DFT results

4H-SiC (space group P6₃mc), defect pair of a carbon interstitial and silicon-site gallium, 4H polytype, charge -1, Cs symmetry, atom: the defect's C, with 1 C, 2 Si and 1 Ga as neighbours | r²SCAN | single-atom (Einstein) wavenumber (stiffest axis, with all other atoms held): 1213 cm-1 | single-atom (Einstein) wavenumber (middle axis, with all other atoms held): 693 cm-1 | single-atom (Einstein) wavenumber (softest axis, with all other atoms held): 531 cm-1
SiH₃F* ⟶ SiH₂F* + H* at the Si-terminated (011) facet of IrSi (lattice constants b < a < c) | harmonic transition-state theory on optB88-vdW//rev-vdW-DF2 (remark: the same calculation in rev-vdW-DF2 missed its lab check on barriers; it probably has a faster way to split; DFT didn't follow the whole path; the saddle is mainly another motion than the bond's breaking) | log10 of the forward rate constant in s⁻¹ (200 °C): 12.1 | log10 of the forward rate constant in s⁻¹ (300 °C): 12.1 | log10 of the forward rate constant in s⁻¹ (400 °C): 12.1 | log10 of the backward rate constant in s⁻¹ (300 °C, per site at unit coverages): 1.2 | log10 of the reaction probability per collision from the gas (300 °C): -0.5
bare (110) face of molybdenum, reaction MoO2Cl2 → MoO2Cl* + Cl* at a full inhibitor layer of methoxytrimethylsilane (bound by SiMe3(OMe) → SiC4H11O* + ½ H2; 2.6 per nm²), 1.54 nm² cell, gas at 10 Pa | transition-state theory on rev-vdW-DF2//r2SCAN+rVV10 (remark: not checked against measurements; an unconfirmed saddle; with estimated vibrations) | Arrhenius activation energy of the reaction from the adsorbed state (400 °C): 0.10 eV | log10 of the rate constant of the reaction from the adsorbed state in s⁻¹ (400 °C): 12.5 | log10 of the reverse rate constant in s⁻¹ (400 °C): 10.0 | log10 of the forward rate per site in s⁻¹, ignoring the reverse reaction (400 °C): 4.2
Σ3 (111) symmetric tilt grain boundary about the [11̄0] axis in CsCl-type NiAl, with Mn substituting for Ni, 1.76 solute atoms per nm² | RPBE (remark: not checked against measurements) | segregation energy from the same sort of site in bulk NiAl (negative if bound) (most stable site): -0.30 eV
Ga-Zn-O in the amorphous phase (Ga:Zn at. ratio 2:1), O atom (bonded to 3 Ga and 1 Zn; 3.63 Å from the defect) at interstitial H (charge +1; as a hydroxyl; nearest metals Zn at 2.2 Å, Zn at 2.4 Å, Zn at 2.5 Å, Ga at 2.7 Å and Zn at 2.9 Å) | r²SCAN (remark: not checked against measurements; a learned potential made the glass; without the cell's charged background, about 0.2 eV higher per unit of positive charge; with the core hole its sign may differ) | initial-state O 1s binding-energy shift (relative to its element's mean in the defect-free film): 0.20 eV | initial-state O 1s binding-energy shift (relative to the same atom without the defect): 0.13 eV
orthorhombic Hf₀.₅Zr₀.₅O₂(100)/amorphous SiO₂ stack, Zr atom (bonded to 6 O at 2.03 to 2.23 Å; 2.5 Å from the defect's centre; 1.0 Å into the orthorhombic Hf0.5Zr0.5O2 from the interface) at an O vacancy (charge 0; 0.3 Å into the orthorhombic Hf0.5Zr0.5O2 from the interface) in a stack | r2SCAN ΔSCF on HSE06 geometries (remark: atoms' shifts narrowly missed their lab check; one small model of the interface; the alloy is an ordered stand-in) | core-level Zr 3d binding-energy shift (relative to the mean line inside the orthorhombic Hf0.5Zr0.5O2 without the defect): -0.14 eV
AlI₃(ads) → AlI₂(ads) + I(ads) on RhAl(110) with mixed Al/Rh termination | harmonic transition-state theory on r2SCAN+rVV10//rev-vdW-DF2 (remark: the same calculation in rev-vdW-DF2 missed its lab check on barriers; a pose with a barely broken bond is lower; it probably has a faster way to split; no saddle, as the path falls straight to the products) | log10 of the backward rate constant in s⁻¹ (300 °C, per site at unit coverages): 10.2
In-Ga-O in the amorphous phase (In:Ga at. ratio 3:1), In atom (bonded to 6 O at 2.12 to 2.61 Å), defect-free, quenched sample 3 | LAK on r2SCAN geometries (remark: such values missed their lab check, which had only other elements; a learned potential made the glass) | quadrupole coupling C_Q of ¹¹⁵In: 122 MHz
O₂* -> 2 O* on Si-terminated Mo₃Si(110) | RPBE//rev-vdW-DF2 (remark: it probably has a faster way to split) | activation barrier from the adsorbed reactant: 0.03 eV | energy of the transition state relative to the gas-phase reactant: -1.80 eV
gaseous MoCl3(NMe2), name: trichloro(dimethylamido)molybdenum | PBE0-D3(BJ)//ωB97X-D3(BJ) (remark: not checked against measurements) | vertical ionization energy: 7.75 eV | adiabatic ionization energy: 7.44 eV | vertical electron affinity: 1.22 eV | adiabatic electron affinity: 2.07 eV | anion vertical detachment energy: 2.98 eV
gaseous ZrCl(NH2)2⁺, singlet, cation of: diamidochlorozirconium | ωB97X-D3(BJ) | Hirshfeld charge on the Zr atom: 1.11 e | Hirshfeld charge on the Cl atom: -0.10 e | Hirshfeld charge on each amido ligand: -0.01 e
amorphous Ga2O3, O atom (bonded to 3 Ga; 3.53 Å from the defect) at an O vacancy (charge 0; the missing O was bonded to 3 Ga; nearest metals Ga at 1.6 Å, Ga at 1.6 Å, Ga at 3.0 Å, Ga at 3.1 Å and Ga at 3.8 Å) | HSE06 on r2SCAN geometries (remark: such values missed their lab check; a learned potential made the glass) | quadrupole coupling C_Q of ¹⁷O: 6.33 MHz
amorphous InGaZnO_x (In/Ga/Zn molar ratio 1/3/6), 7 In atoms, defect-free, quenched sample 1 | r2SCAN with semicore states (remark: such values missed their lab check, which had only other elements; a learned potential made the glass) | mean size of the quadrupole coupling C_Q of ¹¹⁵In (over all): 204 MHz | mean size of the quadrupole coupling C_Q of ¹¹⁵In (over the 3 bonded to 5 O): 255 MHz | mean size of the quadrupole coupling C_Q of ¹¹⁵In (over the 3 bonded to 6 O): 136 MHz
N,N'-diisopropyl-N'',N''-dimethylguanidine adsorbed on hydroxylated α-Al2O3(0001), with 15.3 bridging OH per nm², coverage 0.73 per nm², intact | ωB97M-V//r2SCAN+rVV10 (remark: not checked against measurements) | adsorption energy (negative if bound): -1.10 eV
the aqueous cleavage of the Ge-Si bond of Ge(SiH3)3-SiH3 (a cluster model of SiGe) by OH⁻, 3 further explicit waters, etchant at 1 mol/L, direct path with no adduct | B3LYP-D4/C-PCM (remark: this method missed its lab check; ωB97M-V's barriers for Ge and SiGe are far above those from measured etch rates) | Gibbs energy rise at 25 °C (between the two points that set ωB97M-V's barrier): 132.1 kJ/mol
monoclinic HfO₂ (space group P2₁/c), interstitial ruthenium atom, net spin 1 μB at charge -1 and 0 μB at charge -2 | DD-r2SCAN (remark: one charge is never the lowest (negative U); such values missed their lab check) | vertical emission energy if radiative (electron capture at charge -1): 0.26 eV | vertical photoionization energy (electron release from charge -2): 2.24 eV
Si₂ON₂ (space group Cmc2₁), silicon-site iron | DD-RSH-CAM | distance from the Fe atom to its nearest neighbour, O (charge -1): 1.81 Å | displacement of the Fe atom from the lattice site (charge -1): 0.11 Å | distance from the Fe atom to its nearest neighbour, O (charge -2): 1.87 Å | displacement of the Fe atom from the lattice site (charge -2): 0.18 Å | distance from the Fe atom to its nearest neighbour, N (charge -4): 2.04 Å | displacement of the Fe atom from the lattice site (charge -4): 0.53 Å
HNEt2 adsorbed on amorphous SiO2 with 4.1 OH per nm², coverage 0.69 per nm², reacted: C4H12N (with H from the surface, unbound) | r2SCAN+rVV10 (remark: this method missed its lab check; one small patch, and a learned potential made the glass; the surface is metastable, as it has a lower form; other products may be lower) | reactive adsorption energy from the gas (negative if exothermic): -1.33 eV
WSi2, (2 2 -1) surface, C11b structure, unreconstructed, vicinal to (110), lowest-energy edge termination in PBEsol at midway chemical potentials, whose least coordinated atom is Si with 5 neighbours, with 1 more Si atom per period than the crystal and its terraces would have | RPBE on rescaled PBEsol geometries (remark: not checked against measurements) | work function: 4.22 eV
TiO₂(101) (anatase, clean surface), etch step CH2F2(g) → CH2F (on 1 O and 1 Ti) + F (on 1 Ti) (CH2F2 breaking its C-F bond), 1.16 nm² cell | r2SCAN+rVV10 | highest occupied level of the slab (before the step, relative to vacuum): -7.85 eV | lowest unoccupied level of the slab (before the step, relative to vacuum): -4.97 eV | change in the cell's outward dipole (at the transition state, from the surface before the step): 0.14 e Å
polar Pca2₁ Hf₀.₅Zr₀.₅O₂ containing Ca on 3.12% of cation sites together with compensating O-site vacancies on 1.56% of O sites, (001) film at +3% biaxial strain, one quasi-random Zr16Hf15CaO63 cell, uniform polarization reversal with the polar and spacer layers swapping roles | r2SCAN+rVV10 (remark: this method missed its lab check; the path passes a structure below both polar states; real films switch at far lower fields) | intrinsic coercive field from the path's steepest slope (forward): 35.4 MV/cm | intrinsic coercive field from the path's steepest slope (backward): 24.0 MV/cm
aqueous oxidation of the Si-Si bond of SiH2(OH)-Si(SiH3)(GeH3)2 (a cluster model of SiGe) by HO2⁻, 3 further explicit waters, etchant at 1 mol/L, multistep oxidation | PBE0-D3(BJ)/SMD//B3LYP-D4 (remark: this method missed its lab check; the change with temperature is unreliable) | log10 of the Eyring rate per bond in s⁻¹ (80 °C, 1 mol/L of etchant): 7.4
Si₄O₅N₂ with an amorphous structure, one CO molecule, at one cell's bottleneck, in a ring of 8 Si, 3 N and 5 O atoms, centred 1.92 Å from the nearest atom of the undisturbed glass, closest contact C to O 2.34 Å | r2SCAN+rVV10 (remark: not checked against measurements; a learned potential made the glass; for the intact gas, which may also react with the glass) | barrier to permeation (highest point of the easiest path through the glass, relative to the free gas): 0.98 eV | barrier to diffusion (highest point of the easiest path through the glass, relative to the lowest site): 1.14 eV | zero-point correction to the barrier to permeation: 0.05 eV
atomic N adsorbed on Mo/N-terminated β-Mo2N(001) | RPBE//rev-vdW-DF2 (remark: the same calculation in rev-vdW-DF2 missed its lab check) | formation energy (against NH3(g) and H2(g)): 0.00 eV